First-principles data

We ran HSE06 + transition-state theory with a kT/h prefactor on non-defect Hf-O bond near the interface of a-InGa₃Zn₂O₈ covered by a-HfO₂ (1.7 Å into the amorphous HfO2 from interface 1, total charge 0, reaction: Hf-O + H2 → Hf-H + H-O) (remark: one path at one site in one model; not checked against measurements) and found that its log10 of the ZPE-corrected forward rate constant in s⁻¹ at 125 °C is -3.4, its log10 of the ZPE-corrected forward rate constant in s⁻¹ at 400 °C is 3.5, its zero-point-corrected log10 of the reverse reaction rate in s⁻¹ at 125 °C is 5.7 and its zero-point-corrected log10 of the reverse reaction rate in s⁻¹ at 400 °C is 8.9.
When the reaction GeCl4(g) + H* → GeCl3* + HCl(g) (exchange with a surface group; the two bonds swap partners) at a surface Si atom on Si(110) covered with adsorbed hydrogen (1.25 nm² supercell) is calculated with transition-state theory on r2SCAN+rVV10 (remark: not checked against measurements), the log10 of the first-order rate constant in s⁻¹ for barrier crossing from the adsorbed state at 800 °C is 2.4.
We ran r2SCAN on r2SCAN+rVV10 geometries on the reaction Si-O + NH3 → Si-NH2 + H-O of one molecule with one Si-O bond in BPSG (Si₂₈B₆P₄O₇₅ model, Si:B:P = 14:3:2) (minimum encountered when sampling such bonds) (remark: the same calculation in r2SCAN+rVV10 missed its lab check on reaction energies; the glass is a bond-switching model) and found that its ΔrE relative to the infinitely separated molecule and glass, negative if exoergic is -0.04 eV.
When a shorted capacitor of polar (Pca21) Hf0.5Zr0.5O2 (001) between Si-ended CoSi2(001) electrodes (16 cation planes thick, ordered alloy, fluorite-type CoSi2 strained to fit the film, abrupt single-domain model, polarization counted from cubic fluorite, planes counted from the interface that the polarization points away from) is calculated with r2SCAN+rVV10 (remark: not checked against measurements; the electrode is strained by up to 5.1%), the plane-resolved DOS at E = EF in cation plane no. 13 is 2.7e-05 per eV per cation, the plane-resolved DOS at E = EF in cation plane no. 14 is 0.00038 per eV per cation, the plane-resolved DOS at E = EF in cation plane no. 15 is 0.0048 per eV per cation and the plane-resolved DOS at E = EF in cation plane no. 16 is 0.14 per eV per cation.